Computed values

When Ba1 Ge1 O8 V2 (P-3m1) is calculated with DFT (PBEsol) (remark: doubtful), the orientationally averaged effective hole mass (harmonic average) is 1.964 m_0.